Computed values

Crystal, System, Theory, Remark, Distance from the attacked La to the leaving O [Å], Distance from the attacked La to the molecule's O [Å], Distance from the molecule's O to the transferred H [Å], Distance from the leaving O to the transferred H [Å]
a-La2Si2O7, "reaction La-O + H2O → La-OH + H-O of one molecule with one La-O bond, at one 2.43 Å bond picked as typical, with the attacked La bonded to 8 O, and the leaving O to 1 Si and 2 La at angles of 108° and 157° to the bond, at the transition state", r2SCAN+rVV10, a learned potential made the glass; other bonds change too, 3.36, 2.55, 1.42, 1.05